Calculated properties

wurtzite CoO(0001) with 5.7 bridging OH per nm² (a model of cobalt's native oxide) versus amorphous SiO2 with 4.1 OH per nm², initial uptake of (cyclopentadienyl)tris(dimethylamido)hafnium with no inhibitor, precursor at 10 Pa by transition-state theory on rev-vdW-DF2//r²SCAN+rVV10 (no better than guessing on published processes) (remark: this method missed its lab check on sticking probabilities; first steps on ideal surfaces, not a film's selectivity; one patch of a glass that a learned potential made; the slab has a lower form; this approach missed its lab check on selectivity; this method nearly closes the oxide's gap; uptake on oxidised Co may be too high) → orders of magnitude in uptake-rate ratio, oxidized Co over SiO2, at 150 °C 0.0, orders of magnitude in uptake-rate ratio, oxidized Co over SiO2, at 250 °C 0.0, orders of magnitude in uptake-rate ratio, oxidized Co over SiO2, at 350 °C 0.0